Calculated properties

With r²SCAN+rVV10, we obtain for LaZnSb (P3m1, #156) an interband part of Im ε(ω) at a photon energy of 0.5 eV of 14, an interband part of Im ε(ω) at a photon energy of 0.75 eV of 14, an interband part of Im ε(ω) at a photon energy of 1 eV of 18, an interband part of Im ε(ω) at a photon energy of 1.25 eV of 33, an interband part of Im ε(ω) at a photon energy of 1.5 eV of 25 and an interband part of Im ε(ω) at a photon energy of 2 eV of 17. Calculations on Pt₂Te (P6₃/mmc, #194) with DFT-r2SCAN yield an interband part of Im ε(ω) at a photon energy of 3 eV of 14 and an interband part of Im ε(ω) at a photon energy of 5 eV of 8.0.